crystal, symmetry, system, functional, remark, result
Ag6Cu, R-3, -, PET-MAD-S 1.6 (machine-learned potential), -, incompressibility 93 GPa
NiIrMnTa, Pmmm, -, RPA@PBEsol, doubtful: it includes the strain energy of another functional's geometry, formation energy from the elements -0.37 eV per atom
CuNiCr2, P4/mmm, -, SCAN+rVV10, -, calculated band-gap energy 0.00 eV
Al2PtNiCo3Ti3, Cm, "under uniaxial strain of -3.6% in the [010] direction, other dimensions fixed", r2SCAN meta-GGA, -, net magnetization 0.36 μB per atom